(110) surface of molybdenum with a 2×1 superstructure of oxygen in threefold hollows at half-monolayer coverage, surface Mo atom (bonded to 2 O and 10 Mo, and to C of the adsorbate; 1.0 Å below the adsorbate-free surface's top heavy atom) beside reacted Hf(MeCp)2Me(OMe) (split into C13H17HfO (on Mo and O) and CH3 (on Mo)), 0.55 nm⁻² coverage | r2SCAN on r2SCAN+rVV10 geometries (remark: other products may be lower) | ground-state Bader charge of Mo: 0.69 e | final-state partial charge on Mo from Bader analysis, including the charge of the core hole: 0.23 e
m-zirconium dioxide, Bᵢ | HSE06 hybrid DFT | nearest-neighbour B–O distance, charge state -3: 1.54 Å